| Compound | Space group | Case | Functional | Remark | Result |
|---|---|---|---|---|---|
| tetragonal AuAg9In2 | P4/mmm | aluminum on the indium site (Al_In), substituted fraction x = 1/4 | AM05 | doubtful: it includes the strain energy of another functional's geometry | energy of substitution -0.13 eV |
| (100) tetragonal BiCuSeO surface | P4/nmm | 5.9-Å-thick slab | PET-OMAD-S (machine-learned potential) | - | specific surface energy 0.61 J m-2 |